Simulation summary

When Ca6HfO8 [Fm-3m] (calculated at 300 K) is calculated with DFT-r2SCAN, the median free path ℓ of the phonons that carry heat is 53 nm, the median speed of heat-carrying phonons is 3.9 km/s and the median relaxation time of heat-carrying phonons is 12 ps.